Simulation summary

With PET-OMat-S (machine-learned potential), we obtain for TiInCu2NaSe4 (P-42m) a volume of 27.2 Å³ per atom.
Calculations on Au3Ta5 (P4/mmm) with EAM (force field) (remark: doubtful: it relaxed to a cell whose proportions differ from the given one's by over 8%) yield a volume of 17.8 Å³ per atom.
With DFT-r2SCAN, we obtain for Ga4Ti3 (Immm) (uniaxial strain ∥ [100]: -1%) a volume of 15.7 Å³ per atom.
Calculations on calcium metavanadate (CaV2O6) (P-31m) with MACE-MPA-0 (machine-learned potential) yield a volume of 12.5 Å³ per atom.